compound  symmetry  system  functional  result
cadmium tin phosphide chalcopyrite  -  indium incorporated on the cadmium sublattice  the study of a defect (r2SCAN, against HSE06's band edges)  E_f(defect) at E_F = (E_V + E_C)/2 for the most favorable chemical potentials -0.12 eV
Sc2ZrN  Immm  -  r²SCAN  formation energy -1.0 eV atom⁻¹